DFT results

| formula | case | method | remark | ¹¹⁵In NQCC (C_Q) [MHz] | EFG asymmetry parameter η |
|---|---|---|---|---|---|
| amorphous InGaZnO4 of low density (5.24 g/cm³) | In atom (with a share of the trapped electrons; neighbours O at 2.07, 2.13 and 2.21 Å; nearest metal In at 2.84 Å; 1.78 Å from the defect) at an O vacancy holding one H (charge -1; as H on metal; the missing O was bonded to 2 In and 1 Zn; nearest metals In at 1.6 Å, In at 1.8 Å, Zn at 2.2 Å, Zn at 2.6 Å and In at 3.4 Å) | r2SCAN | such values missed their lab check, which had only other elements; a learned potential made the glass; metals trap two of the electrons, and in HSE06 such forms are almost never as stable as charge +1 | 201 | 0.83 |